Simulation summary

Crystal  Space group  Method  Result
Ca4Sc3N5  P-3m1  phonons alone in r2SCAN, at 300 K  mean free path of electrons at 300 K in r2SCAN, with any correction for spin-orbit coupling 86.3 nm; phonon-limited resistivity at 300 K in r2SCAN, with any correction for spin-orbit coupling 5.78 μΩ cm
Ca₇YPd₈ intermetallic  Pmm2  phonons alone in r2SCAN, at 300 K  mean free path of electrons at 300 K in r2SCAN, with any correction for spin-orbit coupling 35.2 nm; phonon-limited resistivity at 300 K in r2SCAN, with any correction for spin-orbit coupling 9.23 μΩ cm
Y₃Bi₂Te (yttrium bismuth telluride)  Immm  the Boltzmann equation for a metal (on r2SCAN's electron-phonon coupling, with PBEsol's spin-orbit correction)  mean free path of electrons at 300 K in r2SCAN, with any correction for spin-orbit coupling 10.0 nm; phonon-limited resistivity at 300 K 25.74 μΩ cm; resistivity at 300 K of a square wire 8 nm wide in r2SCAN, with any correction for spin-orbit coupling 40.5 μΩ cm; Drude lifetime of the electrons at 300 K in r2SCAN, with any correction for spin-orbit coupling 14.0 fs; ratio of the highest to the lowest resistivity by direction in r2SCAN, with any correction for spin-orbit coupling 1.12; phonon-limited resistivity at 300 K along the best direction in r2SCAN, with any correction for spin-orbit coupling 24.61 μΩ cm
ScZr₄Os₅ intermetallic  P4/m  the Boltzmann equation for a metal (on r2SCAN's electron-phonon coupling, with PBEsol's spin-orbit correction)  mean free path of electrons at 300 K in r2SCAN, with any correction for spin-orbit coupling 57.3 nm; phonon-limited resistivity at 300 K in r2SCAN, with any correction for spin-orbit coupling 3.62 μΩ cm; resistivity at 300 K of a square wire 8 nm wide in r2SCAN, with any correction for spin-orbit coupling 23.7 μΩ cm; Drude lifetime of the electrons at 300 K 61.1 fs; ratio of the highest to the lowest resistivity by direction in r2SCAN, with any correction for spin-orbit coupling 1.11; phonon-limited resistivity at 300 K along the best direction in r2SCAN, with any correction for spin-orbit coupling 3.38 μΩ cm
Ni₃BeZn₂ intermetallic  P4/mmm  phonons alone in r2SCAN, at 300 K  mean free path of electrons at 300 K in r2SCAN, with any correction for spin-orbit coupling 23.1 nm; phonon-limited resistivity at 300 K in r2SCAN, with any correction for spin-orbit coupling 5.09 μΩ cm
MgIr8Al7  R-3m  the Boltzmann equation for a metal (on r2SCAN's electron-phonon coupling, with PBEsol's spin-orbit correction)  mean free path of electrons at 300 K in r2SCAN, with any correction for spin-orbit coupling 139.6 nm; phonon-limited resistivity at 300 K in r2SCAN, with any correction for spin-orbit coupling 2.25 μΩ cm; resistivity at 300 K of a square wire 8 nm wide in r2SCAN, with any correction for spin-orbit coupling 34.1 μΩ cm; Drude lifetime of the electrons at 300 K 124.7 fs; ratio of the highest to the lowest resistivity by direction in r2SCAN, with any correction for spin-orbit coupling 1.21; phonon-limited resistivity at 300 K along the best direction in r2SCAN, with any correction for spin-orbit coupling 2.12 μΩ cm
ScZr₃N₄ (scandium zirconium nitride)  Pm3̄m  phonons alone in r2SCAN, at 300 K  mean free path of electrons at 300 K in r2SCAN, with any correction for spin-orbit coupling 6.7 nm; phonon-limited resistivity at 300 K 12.72 μΩ cm
Sc2MgO  R-3m  phonons alone in r2SCAN, at 300 K  mean free path of electrons at 300 K in r2SCAN, with any correction for spin-orbit coupling 4.6 nm; phonon-limited resistivity at 300 K in r2SCAN, with any correction for spin-orbit coupling 49.83 μΩ cm
Li₂PdSi (lithium palladium silicide)  R3̄m  phonons alone in r2SCAN, at 300 K  mean free path of electrons at 300 K in r2SCAN, with any correction for spin-orbit coupling 8.0 nm; phonon-limited resistivity at 300 K 13.85 μΩ cm
B₄OSc₃  Imm2  phonons alone in r2SCAN, at 300 K  mean free path of electrons at 300 K in r2SCAN, with any correction for spin-orbit coupling 10.0 nm; phonon-limited resistivity at 300 K 23.12 μΩ cm
ReTcB4  Pmm2  the Boltzmann equation for a metal (on r2SCAN's electron-phonon coupling, with PBEsol's spin-orbit correction)  mean free path of electrons at 300 K in r2SCAN, with any correction for spin-orbit coupling 6.3 nm; phonon-limited resistivity at 300 K in r2SCAN, with any correction for spin-orbit coupling 18.85 μΩ cm; resistivity at 300 K of a square wire 8 nm wide in r2SCAN, with any correction for spin-orbit coupling 27.3 μΩ cm; Drude lifetime of the electrons at 300 K in r2SCAN, with any correction for spin-orbit coupling 8.2 fs; ratio of the highest to the lowest resistivity by direction in r2SCAN, with any correction for spin-orbit coupling 1.38; phonon-limited resistivity at 300 K along the best direction in r2SCAN, with any correction for spin-orbit coupling 16.75 μΩ cm
TiNb₂AlB₈ (titanium niobium aluminum boride)  P6/mmm  phonons alone in r2SCAN, at 300 K  mean free path of electrons at 300 K in r2SCAN, with any correction for spin-orbit coupling 11.9 nm; phonon-limited resistivity at 300 K 11.95 μΩ cm
NbZn₂Ga intermetallic  P4₂/mmc  phonons alone in r2SCAN, at 300 K  mean free path of electrons at 300 K in r2SCAN, with any correction for spin-orbit coupling 24.9 nm; phonon-limited resistivity at 300 K 7.16 μΩ cm
Ti2NiSi2  C2/m  phonons alone in r2SCAN, at 300 K  mean free path of electrons at 300 K in r2SCAN, with any correction for spin-orbit coupling 2.7 nm; phonon-limited resistivity at 300 K 90.31 μΩ cm
Sc2BiS  R-3m  the Boltzmann equation for a metal (on r2SCAN's electron-phonon coupling, with PBEsol's spin-orbit correction)  mean free path of electrons at 300 K in r2SCAN, with any correction for spin-orbit coupling 3.4 nm; phonon-limited resistivity at 300 K 59.10 μΩ cm; resistivity at 300 K of a square wire 8 nm wide in r2SCAN, with any correction for spin-orbit coupling 62.2 μΩ cm; Drude lifetime of the electrons at 300 K in r2SCAN, with any correction for spin-orbit coupling 7.3 fs; ratio of the highest to the lowest resistivity by direction in r2SCAN, with any correction for spin-orbit coupling 2.82; phonon-limited resistivity at 300 K along the best direction in r2SCAN, with any correction for spin-orbit coupling 46.40 μΩ cm
RuRh₃In₄ intermetallic  R3  phonons alone in r2SCAN, at 300 K  mean free path of electrons at 300 K in r2SCAN, with any correction for spin-orbit coupling 4.0 nm; phonon-limited resistivity at 300 K in r2SCAN, with any correction for spin-orbit coupling 52.25 μΩ cm